orthorhombic GaSbO4 (gallium antimonate) [Cmmm, orthorhombic]
functional: r²SCAN
enthalpy of formation: -1.8 eV per atom

trigonal Li4P2S6 (lithium hexathiohypodiphosphate) [P-3m1, trigonal]
functional: r²SCAN
enthalpy of formation: -1.0 eV per atom

monoclinic NaTaCl6 (sodium hexachlorotantalate) [P21/c, monoclinic]
functional: r²SCAN+rVV10
enthalpy of formation: -1.8 eV per atom
experimental value: NaTaCl6 (phase not stated): formation enthalpy -1288.6 kJ/mol (single crystal, 298 K)

triclinic Al1 Cd1 Cl4 [P-1, triclinic]
functional: r²SCAN+rVV10
enthalpy of formation: -1.6 eV per atom

monoclinic F2 Fe1 O4 P1 Sr1 [P21/c, monoclinic]
functional: r²SCAN+U
enthalpy of formation: -2.9 eV per atom

CuGa5O8 [F-43m]
functional: r²SCAN
enthalpy of formation: -1.8 eV per atom

orthorhombic Co1 O4 Pd1 Zn1 [Imma, orthorhombic]
functional: r²SCAN+U
enthalpy of formation: -1.1 eV per atom

cubic Ag1 Cu4 Yb1 [F-43m, cubic]
functional: r²SCAN
enthalpy of formation: -0.2 eV per atom

tetragonal Cd1 Hg2 S4 Zn1 [I-42m, tetragonal]
functional: r²SCAN
enthalpy of formation: -0.5 eV per atom

BaAu2SnS4 [C2221]
functional: r²SCAN+rVV10
enthalpy of formation: -0.9 eV per atom

monoclinic ScTaO4 (scandium orthotantalate) [P21/c, monoclinic]
functional: r²SCAN
enthalpy of formation: -3.5 eV per atom

rhombohedral Ba3 Mo2 O9 [R-3c, rhombohedral]
functional: r²SCAN
enthalpy of formation: -2.8 eV per atom

rhombohedral Ba2 Bi1 Nb1 O6 [R-3, rhombohedral]
functional: r²SCAN
enthalpy of formation: -2.7 eV per atom

triclinic C2H14CuF8N2O4V2 [P-1, triclinic]
functional: r²SCAN+U+rVV10
enthalpy of formation: -1.4 eV per atom

cubic SrF2 [Fm-3m]
functional: r²SCAN
enthalpy of formation: -4.2 eV per atom
experimental value: formation enthalpy -1216.3 kJ/mol (298 K)

monoclinic Nd1 O6 Sb1 Sr2 [P21/c, monoclinic]
functional: r²SCAN
enthalpy of formation: -2.8 eV per atom

rhombohedral Cs1 Er1 S2 [R-3m, rhombohedral]
functional: r²SCAN+rVV10
enthalpy of formation: -2.2 eV per atom

orthorhombic N2 O3 Zr3 [Cmcm, orthorhombic]
functional: r²SCAN
enthalpy of formation: -2.9 eV per atom

NH4ZnBP2O8 [P-1]
functional: r²SCAN
enthalpy of formation: -1.8 eV per atom

BaZrO3 [I4/mcm]
functional: r²SCAN
enthalpy of formation: -3.6 eV per atom
experimental value: BaZrO3 (Pm-3m): formation enthalpy -1779.5 kJ/mol (298 K)

monoclinic Bi2 O7 Te2 [C2/m, monoclinic]
functional: r²SCAN
enthalpy of formation: -1.2 eV per atom

AgSnF5 [C2/c]
functional: r²SCAN
enthalpy of formation: -2.3 eV per atom

rhombohedral NaBiF6 (sodium hexafluorobismuthate) [R-3, rhombohedral]
functional: r²SCAN
enthalpy of formation: -2.3 eV per atom

monoclinic Ca1 Cu1 F5 [C2/c, monoclinic]
functional: r²SCAN
enthalpy of formation: -2.8 eV per atom